{"compound": "PbBe7S5Se3", "space_group": "P3m1, no. 156", "method": "PET-OMat-S+D3(BJ) (machine-learned potential)", "formation energy from the elements [eV atom⁻¹]": -0.86}
{"compound": "Ti2Mg", "space_group": "I4/mmm, no. 139", "method": "HSE06", "formation energy from the elements [eV atom⁻¹]": 0.02}
{"compound": "AgAu2In", "space_group": "P4/mmm, no. 123", "method": "r2SCAN", "formation energy from the elements [eV atom⁻¹]": -0.15}
{"compound": "NaCd2GaSe4", "space_group": "I-4, no. 82", "method": "PBEsol", "formation energy from the elements [eV atom⁻¹]": -0.66}
{"compound": "TaWInC", "space_group": "P-6m2", "method": "PET-MAD-S 1.6 (machine-learned potential)", "formation energy from the elements [eV atom⁻¹]": -0.15}
{"compound": "LaCN2I", "space_group": "P21/m", "method": "PET-OMat-S (machine-learned potential)", "formation energy from the elements [eV atom⁻¹]": -1.06}
{"compound": "Hf2VMo2", "space_group": "R-3m", "method": "r²SCAN+SOC", "formation energy from the elements [eV atom⁻¹]": 0.07}
{"compound": "YAgCuIn", "space_group": "F-43m, no. 216", "method": "OFR2", "formation energy from the elements [eV atom⁻¹]": -0.35}
{"compound": "Y4P3Sb", "space_group": "Cmmm, no. 65", "method": "PET-OMat-S (machine-learned potential)", "formation energy from the elements [eV atom⁻¹]": -1.49}
{"compound": "V2ZnN", "space_group": "P63/mmc", "method": "HSE06", "remark": "doubtful: it includes the strain energy of another functional's geometry", "formation energy from the elements [eV atom⁻¹]": -0.71}
{"compound": "Si2GeSn", "space_group": "Pmm2", "method": "PBEsol", "formation energy from the elements [eV atom⁻¹]": 0.10}
{"compound": "Ba2GaSi", "space_group": "Amm2", "method": "HSE06", "remark": "doubtful: it includes the strain energy of another functional's geometry", "formation energy from the elements [eV atom⁻¹]": -0.44}